compound & symmetry & system & theory & remark & defect formation enthalpy ΔH$_{f}$ [eV] \\
\hline
Ga3Al3P4As2 & P3m1 & neutral Al vacancy (site 3 of 3), 48-atom cell, from the pure elements & SCAN & doubtful: it includes the strain energy of another functional's geometry & 4.21 \\
Ga2AlB3As6 & Cm & neutral B interstitial, 48-atom cell, from the pure elements & MACE-MPA-0 (machine-learned potential) & - & 1.57 \\